r2SCAN+rVV10 and HSE06 predicts that MnGaAlSe4 [I-4] has a square of the largest thickness-shear coupling factor k of 0.6 %, a max. e31,f (clamped film) of 0.15 C/m2 and a maximum harvesting FOM (e31,f)²/(ε_0ε_r) of 0.29 GPa.

r2SCAN predicts that the zirconium indium nitride Zr₂InN [P6₃/mmc] has a Drude plasma frequency in the a direction of 3.8 eV and a c-axis plasma frequency of 3.6 eV.

r2SCAN+rVV10 gives haydeeite (Cu₃Mg(OH)₆Cl₂) an energy above the convex hull of 0.0 meV/atom, a cohesive energy of 3.90 eV/atom and a density ρ of 3.39 g/cm³.

r2SCAN+rVV10 gives the barium bismuth oxide Ba₇Bi₄O [C2/m] (remark: has imaginary modes; without LO-TO splitting) a maximum zone-center phonon frequency (no LO-TO splitting) of 402 cm-1.